| Compound | Space group | System | Functional | Remark | Result |
|---|---|---|---|---|---|
| Pca2₁ Hf0.5Zr0.5O2 with 12.5% Ga on cation sites, compensated by vacancies on 3.12% of O sites | - | (111) film, 0% biaxial strain, Hf14Zr14Ga4O62 SQS cell, single domain, axis 1 = long axis, axis 3 ∥ P (fluorite reference) | PBEsol | not checked against measurements | elastic constant C11 308 GPa; elastic constant C22 346 GPa; elastic constant C33 354 GPa; elastic constant C23 121 GPa; elastic constant C13 93 GPa; elastic constant C12 123 GPa |
| aqueous-phase reaction of H2O with Ge(GeH3)2(OH)-GeH3 (Ge cluster model) that breaks the Ge-Ge bond | - | +3 explicit H2O, pure H2O, direct, no adduct, not the lowest path found | ωB97M-V/SMD//B3LYP-D4 | this method missed its lab check; the vibrations don't confirm a saddle; ωB97M-V's barriers for Ge and SiGe are far above those from measured etch rates | Gibbs energy of activation at 25 °C taken as the largest increase from the reactants or any preceding minimum 146.3 kJ mol⁻¹ |
| diamond cubic Si | Fd-3m | interstitial Tc, charge -1, spin 1, about Td symmetry, nucleus: Si with 4 Si at 2.31 to 2.36 Å, 4.77 Å from the atom with the most spin, mean of 4 alike | PBEsol on HSE06 geometries | sensitive to the k-mesh; the isotropic part lacks core polarization | ²⁹Si a_iso 3.94 MHz; axial component b of the ²⁹Si hyperfine tensor (A∥ = a + 2b) 0.08 MHz |
| gaseous Mo(O)Me⁺ | - | triplet, cation of: methyloxomolybdenum | ωB97X-D3(BJ) | - | stockholder (Hirshfeld) charge on Mo 1.16 e; stockholder (Hirshfeld) charge on O -0.17 e; q_Hirshfeld(CH₃) 0.02 e; Hirshfeld Nα − Nβ for the Mo atom 1.96; Hirshfeld Nα − Nβ for the O atom -0.06; methyl Hirshfeld spin population 0.10 |
| the gas-phase ligand exchange RuCl2(CO)3 + BH3 → RuHCl(CO)3 + BH2Cl | - | - | transition-state theory with Eckart tunneling on PW6B95-D3(BJ)//ωB97X-D3(BJ) | not checked against measurements; in ωB97M-V at 300 °C it's limited by collisions, so only an upper bound; overstated, as the saddle lies below the reactants | base-10 logarithm of the limiting high-pressure rate constant k∞ in cm³ molecule⁻¹ s⁻¹ at 100 °C -9.2; base-10 logarithm of the limiting high-pressure rate constant k∞ in cm³ molecule⁻¹ s⁻¹ at 200 °C -9.2; base-10 logarithm of the limiting high-pressure rate constant k∞ in cm³ molecule⁻¹ s⁻¹ at 300 °C -9.1; base-10 logarithm of the limiting high-pressure rate constant k∞ in cm³ molecule⁻¹ s⁻¹ at 400 °C -9.1 |
| amorphous In-Ga-Zn oxide (In:Ga:Zn = 5:1:6) | - | O atom (bonded to 4 Zn; 2.89 Å from the defect) at interstitial H (charge -1; as H on metal; nearest metals Zn at 1.7 Å, In at 2.0 Å, In at 2.8 Å, In at 3.0 Å and Zn at 3.1 Å) | r2SCAN | such values missed their lab check; a learned potential made the glass; usually not the lowest form at this charge; the sign means little, as η is near 1 | ¹⁷O QCC (C_Q) -0.64 MHz; quadrupole asymmetry parameter η 0.95 |
| the gas-phase insertion WOCl4 + SiH2 → WO(SiH2Cl)Cl3 | - | - | ωB97X-D3(BJ) | - | entropy of reaction at 298 K and 1 bar -149.3 J/(mol K); ΔZPVE from reactants to products 17.6 kJ mol⁻¹ |
| AlN(10-10) slab, initially bare, with F surface coverage of 6.5 atoms per square nanometre | - | reaction F(g) → F(surface), 0.93 nm² slab cell | RPBE//r2SCAN+rVV10 | not checked against measurements; a rebuilt layer, which a real surface needn't reach | cumulative average reaction energy up to this coverage, starting from zero -4.98 eV |
| H2 adsorbed on Ru(0001) precovered with 1.3 cymene per nm² | - | 1.59 nm² cell, cymene: p-cymene | rev-vdW-DF2 | an adsorbed state may be short-lived | sum of net atomic Bader charges over the adsorbate -0.11 e; work-function difference between the surface with and without the adsorbate -0.06 eV; largest harmonic frequency of the adsorbed species 1961 1/cm |
| a-InGaZnO (In:Ga:Zn = 5:1:3) | - | O atom (bonded to 2 In and 2 Zn; 3.59 Å from the defect) at interstitial H (charge +1; as a hydroxyl; nearest metals Zn at 2.2 Å, Ga at 2.5 Å, In at 2.7 Å, In at 2.7 Å and In at 2.7 Å) | r2SCAN | not checked against measurements; a learned potential made the glass; the structure isn't a minimum in HSE06; without the cell's charged background, about 0.2 eV higher per unit of positive charge; with the core hole its sign may differ | O 1s XPS binding energy shift (initial-state approximation) referenced to the mean of all O sites in the defect-free film 0.35 eV; initial-state oxygen 1s core-electron binding energy minus that of the same atom without the defect 0.00 eV |
| InGaZnO4 (amorphous, low density, 5.24 g/cm³) | - | O atom (bonded to 3 In; 3.24 Å from the defect) at interstitial H (charge -1; as a hydroxyl; nearest metals Ga at 2.5 Å, Zn at 2.5 Å, In at 2.7 Å, Zn at 3.0 Å and In at 3.1 Å) | HSE06 on r2SCAN geometries | such values missed their lab check; a learned potential made the glass; it may ionize in a larger cell; metals trap two of the electrons, and in HSE06 such forms are almost never as stable as charge +1; includes a lasting rearrangement of the glass | ¹⁷O QCC (C_Q) 6.01 MHz |
| gaseous InMe3(OH2) | - | name: aquatrimethylindium | ωB97M-V//ωB97X-D3(BJ) | - | C(2p) character of the hole left by vertical ionisation 76 %; In(5p) character of the hole left by vertical ionisation 10 %; H(1s) character of the hole left by vertical ionisation 5 %; C(2s) character of the hole left by vertical ionisation 4 %; RMS radius of the vertically ionized orbital 2.0 angstrom |
| MoO2Br2* on Si-terminated tetragonal MoSi2(112) with O* preadsorbed at 12.1 nm⁻² | - | slab cell with a surface area of 1.24 nm² | RPBE//rev-vdW-DF2 | the same calculation in rev-vdW-DF2 missed its lab check on clean surfaces; the surface itself rearranges; the layer rearranges into a higher form than its reference, and a lower one may exist; it may split as it lands; the layer has a lower arrangement that the search missed; may include a further rebuilding of the surface | adsorption energy E_ads (negative = bound) -0.66 eV |
| transition state in the aqueous cleavage of the V-O bond of VO(OH)2-OVO(OH)2 (a cluster model of V2O5) by water | - | 3 further explicit waters, in pure water, hydrolysis; at this point: V-O breaks | B3LYP-D4/C-PCM | - | V–O distance to the leaving group 2.559 angstrom; imaginary frequency (absolute value) 89 1/cm |
| gaseous TaCl4I | - | name: tetrachloroiodotantalum | binary-encounter-Bethe (BEB) theory on Hartree-Fock orbitals with an ωB97M-V threshold | not checked against measurements; Hartree-Fock's electronic state may differ from DFT's | total electron ionization cross section at 10 eV 0.0302 Å²; total electron ionization cross section at 12 eV 0.545 Å²; total electron ionization cross section at 15 eV 2.67 Å²; total electron ionization cross section at 20 eV 7.87 Å²; total electron ionization cross section at 30 eV 14.4 Å²; total electron ionization cross section at 50 eV 19.3 Å² |
| bare TiN(100) surface | - | reaction RuCp2 → C10H9Ru* + H* (by C-H scission, on the surface's metal atoms; RuCp2 = bis(cyclopentadienyl)ruthenium) at a full inhibitor layer of butanethiol (bound by BuSH → C4H9S* + ½ H2; 5.6 per nm²), less one molecule per cell,, cell footprint 1.78 nm², gas pressure set to 10 Pa | transition-state theory on rev-vdW-DF2//r2SCAN+rVV10 | not checked against measurements; from a constrained structure, not a true saddle; the reference layer relaxed to a lower form; with estimated vibrations | Arrhenius activation energy of the surface reaction starting from the adsorbed state at 250 °C 4.10 eV; lg(k/s⁻¹) for the reaction starting from the adsorbed state, 250 °C -26.7; log10 γ (γ = reaction probability per collision) at 250 °C -39.6 |